DFT results

According to GGA-PBEsol, Ti4SnSiN2 (P-6m2) has a density of states within about 0.4 eV of the Fermi energy of 0.562 states/eV per atom. According to r2SCAN meta-GGA, neutral antisite Ni on the Fe sublattice in NiFeSr2O6 (Fm-3m, no. 225) (40-atom host supercell) has a density of states within about 0.4 eV of the Fermi energy of 0.554 states/eV per atom and a largest atomic spin magnetic moment of 2.898 Bohr magnetons. According to HSE06 hybrid DFT, RhRbCs3O4 (Cm, no. 8) has a strong-absorption onset (α = 10 μm⁻¹) of 2.721 eV, a R(589 nm) of 12.85 %, a n at 589 nm of 2.117, an extinction coefficient at 589 nm of 0.000, a n at 193 nm of 2.031 and an extinction coefficient at 193 nm of 0.476. At the GGA-PBEsol level, the (001) surface of ZrCoSi (Pnma) (10.6 Å film) shows a density of states within about 0.2 eV of the Fermi energy of 0.867 states/eV per atom. According to HSE06 hybrid DFT, weberite-type GaNiNa2F7 (remark: not the ground state) has a theoretical widest DOS gap near the Fermi level EF of 5.762 eV, a theoretical occupied-unoccupied gap of 5.762 eV and a largest atomic spin magnetic moment of 1.798 Bohr magnetons. At the mBEEF level, a N substitutional on C (site 1 of 4) in ordered Sn0.125Si0.875C (C2, no. 5) (1 out of 24) (remark: doubtful: it includes the strain energy of another functional's geometry) shows a substitution energy of -0.01 eV. At the r2SCAN meta-GGA level, GaCu4P10 (R3m, no. 160) shows a density of states within about 0.4 eV of the Fermi energy of 0.329 states/eV per atom. At the GGA-PBEsol level, Ag3CaSr2 (10-10) (P-3m1, no. 164) (13.9 Å slab) shows a WF of 2.79 eV.